Simulation summary

Compound & Symmetry & Theory & Result \\
\hline
Ga$_2$Al$_2$P$_3$As & P3m1, no. 156 & GFN1-xTB (tight binding) & volume 22 Å3/atom \\
LuAuSn & P6$_3$mc, no. 186 & PBEsol & density of states within about 0.2 eV of the Fermi energy 0.143 states/eV per atom; free-carrier plasma energy averaged over all directions 2.141 eV; in-plane Drude plasma frequency 2.431 eV; Drude plasma energy ħω_p along the c axis 1.390 eV; (ρλ)_avg over directions 65.15 10⁻¹⁶ Ω m²; ρλ perpendicular to the c-axis 52.66 10⁻¹⁶ Ω m² \\